Simulation summary

| Crystal | Space group | Theory | Result |
|---|---|---|---|
| Y3Mg3CuGa2 | No. 189 | r2SCAN | interband contribution to ε2 at 3 eV 8.5; interband contribution to ε2 at 5 eV 7.5 |
| MnCrS4 | C2/m | r²SCAN+rVV10 | interband contribution to ε2 at 0.5 eV 23; interband contribution to ε2 at 0.75 eV 17; interband contribution to ε2 at 1 eV 11; interband contribution to ε2 at 1.25 eV 12; interband contribution to ε2 at 1.5 eV 9.0; interband contribution to ε2 at 2 eV 9.3 |
| ScNbSnC | No. 187 | r2SCAN | interband contribution to ε2 at 3 eV 14; interband contribution to ε2 at 5 eV 11 |
| CaIrGe2 | Cmcm | r2SCAN | interband contribution to ε2 at 0.5 eV 44; interband contribution to ε2 at 0.75 eV 28; interband contribution to ε2 at 1 eV 27; interband contribution to ε2 at 1.25 eV 24; interband contribution to ε2 at 1.5 eV 17; interband contribution to ε2 at 2 eV 11 |
| Sr2GaBr | No. 11 | r²SCAN+rVV10 | interband contribution to ε2 at 0.5 eV 9.3; interband contribution to ε2 at 0.75 eV 13; interband contribution to ε2 at 1 eV 14; interband contribution to ε2 at 1.25 eV 15; interband contribution to ε2 at 1.5 eV 14; interband contribution to ε2 at 2 eV 12 |
| Ba2Pd4Ge3Bi | No. 115 | r2SCAN | interband contribution to ε2 at 3 eV 7.2; interband contribution to ε2 at 5 eV 7.8 |
| Sc2IrZn | No. 225 | r2SCAN | interband contribution to ε2 at 0.5 eV 43; interband contribution to ε2 at 0.75 eV 43; interband contribution to ε2 at 1 eV 27; interband contribution to ε2 at 1.25 eV 18; interband contribution to ε2 at 1.5 eV 12; interband contribution to ε2 at 2 eV 8.4 |
| Pu2RuPb | No. 123 | r2SCAN | interband contribution to ε2 at 3 eV 18; interband contribution to ε2 at 5 eV 11 |
| YAu2In | P63/mmc | r2SCAN | interband contribution to ε2 at 0.5 eV 73; interband contribution to ε2 at 0.75 eV 49; interband contribution to ε2 at 1 eV 30; interband contribution to ε2 at 1.25 eV 22; interband contribution to ε2 at 1.5 eV 14; interband contribution to ε2 at 2 eV 13 |
| AgAl2 | P-3m1 | r2SCAN | interband contribution to ε2 at 3 eV 12; interband contribution to ε2 at 5 eV 2.4 |
| ZrTiRu | No. 74 | r2SCAN | interband contribution to ε2 at 0.5 eV 64; interband contribution to ε2 at 0.75 eV 59; interband contribution to ε2 at 1 eV 51; interband contribution to ε2 at 1.25 eV 45; interband contribution to ε2 at 1.5 eV 37; interband contribution to ε2 at 2 eV 26 |
| HoAu2Si2 | I4/mmm | r2SCAN | interband contribution to ε2 at 3 eV 18; interband contribution to ε2 at 5 eV 7.2 |
| TiMnFe | No. 74 | r2SCAN | interband contribution to ε2 at 0.5 eV 48; interband contribution to ε2 at 0.75 eV 55; interband contribution to ε2 at 1 eV 41; interband contribution to ε2 at 1.25 eV 31; interband contribution to ε2 at 1.5 eV 34; interband contribution to ε2 at 2 eV 30 |
| Cr4Al3 | No. 139 | r2SCAN | interband contribution to ε2 at 0.5 eV 5.2; interband contribution to ε2 at 0.75 eV 15; interband contribution to ε2 at 1 eV 16; interband contribution to ε2 at 1.25 eV 23; interband contribution to ε2 at 1.5 eV 28; interband contribution to ε2 at 2 eV 27 |
| Cu2PdAlSe4 | I-42m | r2SCAN | interband contribution to ε2 at 0.5 eV 63; interband contribution to ε2 at 0.75 eV 24; interband contribution to ε2 at 1 eV 15; interband contribution to ε2 at 1.25 eV 10; interband contribution to ε2 at 1.5 eV 6.4; interband contribution to ε2 at 2 eV 1.5 |
| NpAm4O10 | No. 139 | r2SCAN | interband contribution to ε2 at 0.5 eV 27; interband contribution to ε2 at 0.75 eV 8.0; interband contribution to ε2 at 1 eV 4.6; interband contribution to ε2 at 1.25 eV 5.0; interband contribution to ε2 at 1.5 eV 5.3; interband contribution to ε2 at 2 eV 1.3 |
| Pd4AgGa | No. 65 | r2SCAN | interband contribution to ε2 at 0.5 eV 58; interband contribution to ε2 at 0.75 eV 39; interband contribution to ε2 at 1 eV 31; interband contribution to ε2 at 1.25 eV 24; interband contribution to ε2 at 1.5 eV 21; interband contribution to ε2 at 2 eV 15 |
| Zn8Al | I4/mmm | r2SCAN | interband contribution to ε2 at 3 eV 14; interband contribution to ε2 at 5 eV 1.6 |
| Sr3Pt4Zn7 | C2/m | r2SCAN | interband contribution to ε2 at 0.5 eV 84; interband contribution to ε2 at 0.75 eV 48; interband contribution to ε2 at 1 eV 48; interband contribution to ε2 at 1.25 eV 33; interband contribution to ε2 at 1.5 eV 27; interband contribution to ε2 at 2 eV 15 |
| half-Heusler LaPtBi | F-43m | r²SCAN+rVV10 | interband contribution to ε2 at 3 eV 7.2; interband contribution to ε2 at 5 eV 12 |
| Ba3Pd2Ag2Zn4 | No. 164 | r2SCAN | interband contribution to ε2 at 0.5 eV 58; interband contribution to ε2 at 0.75 eV 32; interband contribution to ε2 at 1 eV 20; interband contribution to ε2 at 1.25 eV 20; interband contribution to ε2 at 1.5 eV 19; interband contribution to ε2 at 2 eV 13 |
| Sc6GeTe5 | No. 12 | r2SCAN | interband contribution to ε2 at 3 eV 7.3; interband contribution to ε2 at 5 eV 8.7 |
| Y3Pt4Ga4 | No. 71 | r2SCAN | interband contribution to ε2 at 3 eV 14; interband contribution to ε2 at 5 eV 6.7 |
| Ni3Pt2Au | No. 123 | r2SCAN | interband contribution to ε2 at 3 eV 12; interband contribution to ε2 at 5 eV 5.4 |
| HoNi2Si2 | No. 139 | r2SCAN | interband contribution to ε2 at 3 eV 9.8; interband contribution to ε2 at 5 eV 7.9 |
| MoNi6Zn | P4/mmm | r2SCAN | interband contribution to ε2 at 0.5 eV 54; interband contribution to ε2 at 0.75 eV 91; interband contribution to ε2 at 1 eV 67; interband contribution to ε2 at 1.25 eV 55; interband contribution to ε2 at 1.5 eV 66; interband contribution to ε2 at 2 eV 38 |
| Mg3Ni7As4 | No. 12 | r2SCAN | interband contribution to ε2 at 0.5 eV 88; interband contribution to ε2 at 0.75 eV 49; interband contribution to ε2 at 1 eV 27; interband contribution to ε2 at 1.25 eV 22; interband contribution to ε2 at 1.5 eV 17; interband contribution to ε2 at 2 eV 16 |
| Y6Mg2C | No. 12 | r2SCAN | interband contribution to ε2 at 3 eV 11; interband contribution to ε2 at 5 eV 3.8 |
| AgAuBi | No. 216 | r2SCAN | interband contribution to ε2 at 3 eV 13; interband contribution to ε2 at 5 eV 5.5 |
| Pd3Bi | Pmma | r2SCAN | interband contribution to ε2 at 0.5 eV 87; interband contribution to ε2 at 0.75 eV 65; interband contribution to ε2 at 1 eV 50; interband contribution to ε2 at 1.25 eV 39; interband contribution to ε2 at 1.5 eV 29; interband contribution to ε2 at 2 eV 22 |
| Ag2Zn2Ga | No. 15 | r2SCAN | interband contribution to ε2 at 0.5 eV 45; interband contribution to ε2 at 0.75 eV 29; interband contribution to ε2 at 1 eV 25; interband contribution to ε2 at 1.25 eV 30; interband contribution to ε2 at 1.5 eV 29; interband contribution to ε2 at 2 eV 26 |
| TaNb2Mn | P4/mmm | r2SCAN | interband contribution to ε2 at 0.5 eV 92; interband contribution to ε2 at 0.75 eV 63; interband contribution to ε2 at 1 eV 50; interband contribution to ε2 at 1.25 eV 43; interband contribution to ε2 at 1.5 eV 35; interband contribution to ε2 at 2 eV 21 |